C2TaTi3Tl2 (P3m1), 6 GPa
functional: r²SCAN+SOC
density of states within about 0.2 eV of the Fermi level: 0.318 states/eV per atom

Pt2VTeSe5 (Cm)
functional: optPBE-vdW
remark: doubtful: it relaxed to a cell whose proportions differ from the given one's by over 8%
density of states within about 0.2 eV of the Fermi level: 0.265 states/eV per atom
spin polarisation near the Fermi level: -6.96 %
largest spin moment on one atom: 1.038 μB

SSnZn (P3m1)
functional: TASK
density of states within about 0.2 eV of the Fermi level: 0.304 states/eV per atom
mean Fermi velocity: 8.787 10⁵ m/s

CO2 (Fm-3m)
functional: vdW-DF-cx
density of states within about 0.2 eV of the Fermi level: 0.680 states/eV per atom
mean Fermi velocity: 3.970 10⁵ m/s
energy relative to the Pa-3 structure: 3225 meV/atom

Cd2Pd3Sc (P4/mmm), constrained to the Mg2ScPd3 lattice
functional: vdW-DF-C09
density of states within about 0.2 eV of the Fermi level: 0.392 states/eV per atom

Ag2LiSb2Yb (P-3m1), under biaxial strain of +3% in the (0001) plane, other dimensions fixed
functional: r²SCAN+SOC
remark: doubtful: the average over energy may be far from the value at the Fermi level itself, and can even change the other way
density of states within about 0.2 eV of the Fermi level: 1.870 states/eV per atom

ordered ScCo2Mg0.5Zn0.5 (Amm2)
functional: HISS
density of states within about 0.2 eV of the Fermi level: 0.385 states/eV per atom

AlCu5Ni2 (C2/m), 20 GPa
functional: GGA-PBEsol
density of states within about 0.2 eV of the Fermi level: 0.366 states/eV per atom

InSc2Te (P63/mmc)
functional: DFT-LDA
density of states within about 0.2 eV of the Fermi level: 0.657 states/eV per atom

ordered Ge0.5Si3.5C (Imm2), 3 GPa
functional: DFT-LDA
density of states within about 0.2 eV of the Fermi level: 0.228 states/eV per atom

YB2C (Pmma)
functional: HSE
density of states within about 0.2 eV of the Fermi level: 0.196 states/eV per atom

Cu4Pt5Rh (P4/mmm)
functional: GGA-PBEsol
density of states within about 0.2 eV of the Fermi level: 1.158 states/eV per atom